First-principles data

Mg4/H-Si(111), with one H on every top Si atom, adsorption only, no surface reaction | rev-vdW-DF2 (remark: the same calculation in r2SCAN+rVV10 missed its lab check; a larger cell may hold a lower, longer shape; rests on an intact structure that is metastable against reacting with the surface) | energy of the heaped or upright form less the flat-lying form: -0.15 eV
rearranged configuration of clean monoclinic HfO2(001) after Cl-for-O substitution (5.7 O nm⁻², 2 Cl per O), 1.05 nm² supercell | r2SCAN+rVV10 (remark: a rebuilt layer, which a real surface needn't reach; from a provisional projection) | mean ICOHP of the intact back bonds to O before the modification (surface Hf bonded to 2 Cl of the added atoms): -4.77 eV | mean ICOHP of the intact back bonds to O after the modification (surface Hf bonded to 2 Cl of the added atoms): -5.30 eV
CH3N(ads) → CH3(ads) + N(ads) on the Ru(0001) surface | non-spin-polarized r2SCAN+rVV10//rev-vdW-DF2 (remark: the same calculation in rev-vdW-DF2 missed its lab check; these minima needn't be the lowest) | forward barrier from the local minimum just before the transition state: 1.456 eV | reverse barrier from the local minimum just after the transition state: 1.769 eV
O2 molecule at an interstitial site in amorphous InGaZnO with an In:Ga:Zn ratio of 10:1:1, at the edge of a void, settling at charge 0 as a triplet O2 molecule attached by a 2.64 Å O–In bond, the remaining O having zero metal coordination | DFT-r2SCAN (remark: a learned potential made the glass; not checked against measurements, and a related check on crystals missed; one site in one model) | transition level below conduction band (0/-1): 0.28 eV
SiOCH, modeled as methylated amorphous SiO2 with 2.8 Si-CH3 and 1.4 OH per nm², inhibitor layer of ethanol (bound by EtOH → C2H5O* + H*, opening a bond of the surface), surface cell area 1.45 nm² | HSE06-D3(BJ)//r2SCAN+rVV10 (remark: r2SCAN+rVV10 missed its lab check on layers' densities and losses; one patch of a glass that a learned potential made; sensitive to the site; the slab may have a lower form; this layer may not form) | saturation coverage (until sites run out or further molecules gain over 0.8 eV less than the first): 3.4 molecules per nm²
V_Ge near the fully strained Si0.5Ge0.5/Si(001) heterointerface, d_int = 3.5 Å in Si0.5Ge0.5 (interface #1), 1NN shell: 2 Ge, 2 Si | DFT-HSE06 (remark: one site in one model; a nearby site is lower; a lower state of another sort isn't counted; this method missed its lab check) | transition level above valence band of Si0.5Ge0.5 (0/-1): 0.31 eV | transition level below conduction band of Si0.5Ge0.5 (0/-1): 0.42 eV | transition level above valence band of Si (0/-1): 0.83 eV | transition level below conduction band of Si (0/-1): 0.30 eV
reaction TiCp(NH)* + H* → Ti(NH)* + CpH* on N/Ti-terminated TiN(100) | harmonic transition-state theory on r2SCAN+rVV10//rev-vdW-DF2 (remark: the same calculation in rev-vdW-DF2 missed its lab check on barriers; only an estimate, as no saddle converged) | log10 of the forward rate constant in s⁻¹ (200 °C, per site at unit coverages): -16.4 | log10 of the forward rate constant in s⁻¹ (300 °C, per site at unit coverages): -11.1 | log10 of the forward rate constant in s⁻¹ (400 °C, per site at unit coverages): -7.3 | log10 of the backward rate constant in s⁻¹ (300 °C, per site at unit coverages): 11.7
zinc blende GeSi, Ge-site Pt (Pt_Ge) | DFT-r2SCAN | Bader charge of the Pt atom (defect charge +1): -1.70 e | Bader charge of the Pt atom (defect charge 0): -1.87 e | Bader charge of the Pt atom (defect charge -1): -2.03 e | Bader charge of the Pt atom (defect charge -2): -2.28 e
the reactant complex of the gas-phase oxidative addition Ru(dmbd)(CO)2 + H2O → RuH(dmbd)(OH)(CO)2, singlet; dmbd: 2,3-dimethylbutadiene | ωB97M-V//ωB97X-D3(BJ) (remark: not checked against measurements) | enthalpy at 298 K relative to the separated reactants: -57.5 kJ/mol
InGaZnO4 with an amorphous structure, Zn atom (bonded to 4 O and 1 H; to 4 O without the defect; 1.82 Å from the defect) at an O vacancy holding one H (charge +1; as H on metal; the missing O was bonded to 1 Ga and 2 Zn; nearest metals Zn at 1.8 Å, Zn at 2.6 Å, Ga at 3.5 Å, Zn at 3.6 Å and Zn at 3.6 Å) | DFT-r2SCAN (remark: not checked against measurements; a learned potential made the glass; includes a lasting rearrangement of the glass; without the cell's charged background, about 0.2 eV higher per unit of positive charge; with the core hole its sign may differ) | initial-state Zn 1s binding-energy shift (relative to its element's mean in the defect-free film): 0.15 eV | initial-state Zn 1s binding-energy shift (relative to the same atom without the defect): 0.25 eV
the reaction Al(N(CH3)2)(CH3)* → Al(CH3)* + N(CH3)2* on Mo(321) | RPBE//rev-vdW-DF2 (remark: this method puts whole depositions too far uphill) | reaction energy (each species adsorbed separately): -0.76 eV
polar orthorhombic (Pca21) HfO2 with Y on 12.5% of the cation sites and Nb on 12.5% of the cation sites, stress-free, one quasi-random Hf24Y4Nb4O64 cell, single domain, axis 1 the long one and 3 along the polarization as counted from fluorite | r2SCAN+rVV10 (remark: not checked against measurements) | piezoelectric constant e33: -1.64 C/m² | piezoelectric constant e31: -2.01 C/m² | piezoelectric constant e32: -1.68 C/m² | piezoelectric constant e15: -0.30 C/m² | piezoelectric constant e24: 0.76 C/m²
corundum (aluminum(III) oxide), Al-site C paired with O-site C (C_Al–C_O), charge -1, C1 symmetry, local vibrational mode: the highest of 3, shared by the defect's C and C | DFT-r2SCAN (remark: its lab check passed, but had no case like this) | isotope shift of the harmonic wavenumber (¹³C in place of ¹²C at both of the defect's C): -61.5 cm-1
AlCl3 on the Al/Ni-terminated (110) surface of NiAl | RPBE//rev-vdW-DF2 (remark: the same calculation in rev-vdW-DF2 missed its lab check on binding energies) | harmonic free energy of adsorption at 10 Pa (200 °C): 0.46 eV | harmonic free energy of adsorption at 10 Pa (300 °C): 0.70 eV | harmonic free energy of adsorption at 10 Pa (400 °C): 0.95 eV
decomposition of surface-bound RhCl(PF3)2 to surface-bound Rh(PF3)2 and Cl on Rh(111) with 10.2 coadsorbed Si atoms per nm², supercell area of 1.57 nm² | harmonic transition-state theory on rev-vdW-DF2 (remark: this method missed its lab check on clean surfaces' barriers; no saddle, as the path falls straight to the products; may be too fast, as any rise to the separated fragments isn't counted) | log10 of the reaction probability per collision from the gas (300 °C): 0.0
Pca2_1 Hf0.5Zr0.5O2 (011) slab in vacuum (8 cation layers), polar axis c, Hf and Zr in alternate planes, in-plane lattice relaxed, with areas as cut, with 1 × (OH⁻ added on the positive face and H⁺ added on the negative face) per 37 Å² cell | r2SCAN+rVV10 (remark: not checked against measurements) | mean bond length of O bound to 2 cations (at the polarization's negative face): 2.04 Å | mean Bader charge of O bound to 2 cations (at the polarization's negative face): -1.31 e | mean bond length of O bound to 3 cations (at the polarization's negative face): 2.11 Å | mean Bader charge of O bound to 3 cations (at the polarization's negative face): -1.31 e | mean bond length of OH bound to 2 cations (at the polarization's negative face): 2.20 Å | mean Bader charge of OH bound to 2 cations (at the polarization's negative face): -0.71 e